First-principles data

Task: estimate the LDA result for a sheet of rhombohedral molybdenum(IV) selenide (2-layer) (remark: doubtful).
Answer: effective mass of electrons 0.57 m_0

Q: What does LDA give for tin(IV) oxide (P3_221)?
A: The effective mass of electrons is 0.25 m_0.
In the lab, SnO2 (P42/mnm) shows an electron mass of 0.3 m_e (density-of-states).

Q: What does rVV10 give for a sheet of Cl1 I1 Ni1 O8 (R3) (1 layer thick)?
A: The effective mass of electrons is 0.53 m_0.

Task: estimate the PBE result for Al1 O8 Rh1 Ta2 (Imm2) (remark: doubtful).
Answer: effective mass of electrons 0.66 m_0

Q: What does PBEsol give for Al2 Ga4 In1 N8 Y1 (Pm)?
A: The effective mass of electrons is 0.19 m_0.

Task: estimate the r2SCAN result for a sheet of CdGeBr2Cl4.
Answer: effective mass of electrons 4.03 m_0

Q: What does SCAN give for potassium tellurate(IV) (P-3)?
A: The effective mass of electrons is 1.14 m_0.

Q: What does PBE give for Al5 As1 P2 Sb2 (C2) (remark: doubtful)?
A: The effective mass of electrons is 0.33 m_0.

Q: What does PBEsol give for As1 Li6 Sb1 (Amm2)?
A: The effective mass of electrons is 0.28 m_0.

Task: estimate the vdW-DF result for KRbLa2Sn4O12 (I4/mmm).
Answer: effective mass of electrons 0.17 m_0

Task: estimate the PBE+D3 result for a sheet of Bi1 Sb1 Se1 Te2 (C2/m) (2-layer).
Answer: effective mass of electrons 0.09 m_0

Task: estimate the rev-vdW-DF2 result for Br4 Ca1 Sr1 (R-3m).
Answer: effective mass of electrons 0.30 m_0

Q: What does r2SCAN+rVV10 give for Ag2MgC2O6 (P-1)?
A: The effective mass of electrons is 0.59 m_0.

Task: estimate the PBE result for MgCd2Zn3S3Se3 (P31m).
Answer: effective mass of electrons 0.14 m_0

Q: What does PBE give for Al2 As4 In3 Sb1 (Cm)?
A: The effective mass of electrons is 0.03 m_0.

Task: estimate the PBE result for Mg3 Pb1 Se6 Sn2 (C2/m) (remark: doubtful).
Answer: effective mass of electrons 0.25 m_0

Task: estimate the PBE+D3(BJ) result for a sheet of Janus SnSSe (2-layer).
Answer: effective mass of electrons 0.34 m_0

Task: estimate the vdW-DF-C09 result for a sheet of Sn3GeS4Se4 (P3m1) (2 layers).
Answer: effective mass of electrons 0.36 m_0

Q: What does PBE+D3(BJ) give for Hf1 S6 Ti1 Zr1 (R3)?
A: The effective mass of electrons is 0.57 m_0.

Q: What does LDA give for a sheet of α-GeSe (Pnma) (2 layers) (remark: doubtful)?
A: The effective mass of electrons is 0.16 m_0.

Task: estimate the r2SCAN result for ScInN2 (R-3m).
Answer: effective mass of electrons 0.72 m_0

Task: estimate the PBEsol result for Cl6 Cs1 Rb1 Tl2 (F-43m).
Answer: effective mass of electrons 0.25 m_0

Q: What does PBE give for Cd1 Li1 Na1 O4 Si1 (Pmm2)?
A: The effective mass of electrons is 0.27 m_0.

Q: What does PBEsol give for ScGa3O6 (R-3)?
A: The effective mass of electrons is 0.34 m_0.

Task: estimate the r2SCAN result for Al1 N6 Sc5 (P2/m) (remark: doubtful).
Answer: effective mass of electrons 0.26 m_0

Q: What does PBEsol give for Ge1 Li4 O10 Si1 Ti2 (P-4m2)?
A: The effective mass of electrons is 2.14 m_0.

Q: What does GLLB-SC give for a sheet of 2H-WSSe (P63mc) (1 layer)?
A: The effective mass of electrons is 0.35 m_0.

Task: estimate the PBEsol result for In1 Lu1 O8 Ta2 (P2).
Answer: effective mass of electrons 1.93 m_0

Q: What does PW91 give for Al3 Ga1 In2 P6 (Cm) (remark: doubtful)?
A: The effective mass of electrons is 0.34 m_0.

Task: estimate the PBE+D3(BJ) result for Li3 P1 S1 Se3 (Cm).
Answer: effective mass of electrons 1.08 m_0

Q: What does PBE give for Hf1 Ni3 Sn3 Zr2 (Imm2) (remark: doubtful)?
A: The effective mass of electrons is 0.54 m_0.

Q: What does SCAN give for Al5 As3 Ga1 P2 Sb1 (Cm)?
A: The effective mass of electrons is 0.32 m_0.